Calculated properties

| compound | space group | case | theory | remark | result |
|---|---|---|---|---|---|
| monoclinic zirconia | - | Zr-site Al next to Zr-site Ca, charge -3, atom: Al with 6 O at 1.83 to 2.12 Å, part of the defect | HSE06 ΔSCF on r2SCAN geometries | such values missed their lab check, which had only other elements | Al 2p XPS chemical shift vs. Al on the Zr site (q = -1) -0.61 eV |
| Al2O3 on 4H-SiC(0001) | - | Al atom (bonded to 1 O at 1.79 Å, 1 C at 1.99 Å and 2 Al at 2.57 to 2.59 Å; 1.2 Å from the defect's centre; 1.2 Å into the amorphous Al2O3 from the interface at the C face (000-1) of 4H-SiC) at an O vacancy (charge -1; spin moment 1 μB; 1.8 Å into the amorphous Al2O3 from the interface at the C face (000-1) of 4H-SiC) in a stack | r2SCAN ΔSCF on HSE06 geometries | atoms' shifts narrowly missed their lab check; one small model of the interface; the mean of any spin-split line; the frozen core made Al's shifts 12% off in test molecules | Al 2p core-electron binding energy shift (ΔCEBE), zeroed at the interior average of the amorphous Al$_{2}$O$_{3}$ film without the defect -2.75 eV |
| cubic scandium oxide | - | Sc-site Al next to Sc-site Zr, charge +1, on the Sc site with 6 O at 2.12 Å and the Sc site with 6 O at 2.08 to 2.16 Å, atom: Al with 6 O at 1.94 to 2.01 Å, part of the defect | r2SCAN ΔSCF | such values missed their lab check, which had only other elements | Al 2p XPS chemical shift vs. Al on the Sc site (q = 0) 0.24 eV; Al 2p initial-state CLS vs. Al_Sc (q = 0) 0.24 eV; final-state contribution to the Al 2p core-level shift relative to Al on the Sc site in charge state 0 0.00 eV |
| Al$_{2}$O$_{3}$ on (0001) Al$_{0.25}$Ga$_{0.75}$N | - | Al atom (bonded to 4 O at 1.86 to 2.08 Å; 1.6 Å from the defect's centre; 4.1 Å into the amorphous Al2O3 from the interface at the Ga face (0001) of Al0.25Ga0.75N) at an O vacancy (charge 0; 3.6 Å into the amorphous Al2O3 from the interface at the Ga face (0001) of Al0.25Ga0.75N) in a stack | HSE06 ΔSCF | atoms' shifts narrowly missed their lab check; one small model of the interface; the glass has partly ordered; the frozen core made Al's shifts 12% off in test molecules; includes this model's interface dipole | ΔBE(Al 2p) vs. the interior average of defect-free Al$_{0.25}$Ga$_{0.75}$N 0.40 eV |
| Al$_{2}$O$_{3}$ on (110) In$_{0.5}$Ga$_{0.5}$As | - | Al atom (bonded to 1 F at 1.79 Å, 3 O at 1.83 to 1.90 Å and 1 As at 2.51 Å; bonded to the added F; 1.6 Å into the amorphous Al2O3 from the interface) at an As dangling bond (backed by two Ga and one In) with added F (charge -2; 0.7 Å into the amorphous Al2O3 from the interface) in a stack | PBEsol ΔSCF on HSE06 geometries | atoms' shifts narrowly missed their lab check; one small model of the interface; the alloy is an ordered stand-in; the passivant doesn't stay bonded at the defect; the defect has rebonded away from its first site; the frozen core made Al's shifts 12% off in test molecules | Al 2p CLS vs. the same atom with the defect absent -1.13 eV; Al 2p core-level shift in the initial-state approximation, with respect to the same atom in the absence of the defect -0.89 eV; final-state term of ΔE$_{B}$(Al 2p) relative to the same atom in the defect-free model -0.24 eV |
| orthorhombic Hf$_{0.5}$Zr$_{0.5}$O$_{2}$(100) film on an amorphous Al$_{2}$O$_{3}$ substrate | - | Al atom (bonded to 5 O at 1.79 to 1.86 Å; 2.4 Å from the defect's centre; 0.8 Å into the amorphous Al2O3 from the interface) at an O vacancy (charge +2; at the interface) in a stack | r2SCAN ΔSCF on HSE06 geometries | atoms' shifts narrowly missed their lab check; one small model of the interface; the alloy is an ordered stand-in; the frozen core made Al's shifts 12% off in test molecules | Al 2p CLS vs. the same atom with the defect absent 0.60 eV |
| 4H-silicon carbide | P6$_{3}$mc, No. 186 | Si-site Al next to a C antisite on the Si site, 4H polytype, charge -1, on the Si site with 4 C at 1.88 to 1.89 Å, atom: Al with 4 C at 1.97 to 2.01 Å, part of the defect | HSE06 ΔSCF on r2SCAN geometries | such values missed their lab check, which had only other elements | Al 2p XPS chemical shift vs. Al on the Si site (q = -1) 0.00 eV |
| tetragonal SrTiO3 | I4/mcm | Al on Ti's site next to F on O's site, charge 0, on the O site with 2 Ti at 1.96 Å and 4 Sr at 2.76 Å, atom: Al with 5 O at 1.85 to 1.91 Å and 1 F at 1.95 Å, part of the defect | HSE06 ΔSCF on r2SCAN geometries | such values missed their lab check, which had only other elements | Al 2p XPS chemical shift vs. Al on the Ti site (q = -1) 0.23 eV |
| Al$_{0.25}$Ga$_{0.75}$N/SiO$_{2}$ heterostructure formed on the polar surfaces of Al$_{0.25}$Ga$_{0.75}$N | - | Al atom (bonded to 1 O at 1.81 Å and 3 N at 1.90 to 1.93 Å; bonded to the added O; 1.3 Å into the Al0.25Ga0.75N from the interface at the N face (000-1) of Al0.25Ga0.75N) at an N dangling bond (backed by two Al and one Ga) with O in place of the N (charge 0; 1.0 Å into the Al0.25Ga0.75N from the interface at the N face (000-1) of Al0.25Ga0.75N) in a stack | r2SCAN ΔSCF on HSE06 geometries | atoms' shifts narrowly missed their lab check; one small model of the interface; the frozen core made Al's shifts 12% off in test molecules | Al 2p CLS vs. the same atom with the defect absent 0.32 eV |
| bilayer of a-HfO$_{2}$ on top of a-Al$_{2}$O$_{3}$ | - | Al atom (bonded to 3 O at 1.78 to 1.89 Å and 1 Hf at 3.10 Å; 1.4 Å from the defect's centre; at the interface) at an O vacancy (charge 0; 0.1 Å into the amorphous Al2O3 from the interface) in a stack | r2SCAN ΔSCF on HSE06 geometries | atoms' shifts narrowly missed their lab check; one small model of the interface; a lower structure may be missing; the frozen core made Al's shifts 12% off in test molecules | Al 2p core-electron binding energy shift (ΔCEBE), zeroed at the interior average of the amorphous Al$_{2}$O$_{3}$ film without the defect -1.45 eV |
| B3 aluminum arsenide | - | As-site O next to a vacancy on the Al sublattice, charge -2, atom: Al with 1 O at 1.91 Å and 3 As at 2.48 to 2.52 Å, 1.9 Å from the defect | r2SCAN ΔSCF | such values missed their lab check, which had only other elements; one k-point can split like atoms by about 0.3 eV | ΔE$_{B}$(Al 2p) relative to the perfect crystal 0.49 eV; initial-state contribution to the Al 2p core-level shift relative to the perfect crystal 0.33 eV; core-hole screening component of the aluminum 2p XPS chemical shift vs. the defect-free crystal 0.16 eV |
| Al$_{2}$O$_{3}$ on (0001) GaN | - | Al atom (bonded to 1 H at 1.62 Å and 4 O at 1.86 to 1.91 Å; bonded to the added H; 4.3 Å into the amorphous Al2O3 from the interface at the Ga face (0001) of GaN) at interstitial H (charge -1; 5.2 Å into the amorphous Al2O3 from the interface at the Ga face (0001) of GaN) in a stack | PBEsol ΔSCF on HSE06 geometries | atoms' shifts narrowly missed their lab check; one small model of the interface; the glass has partly ordered; atoms move off their sites; the frozen core made Al's shifts 12% off in test molecules | Al 2p CLS vs. the same atom with the defect absent -1.00 eV; Al 2p core-level shift in the initial-state approximation, with respect to the same atom in the absence of the defect -0.78 eV; final-state term of ΔE$_{B}$(Al 2p) relative to the same atom in the defect-free model -0.22 eV |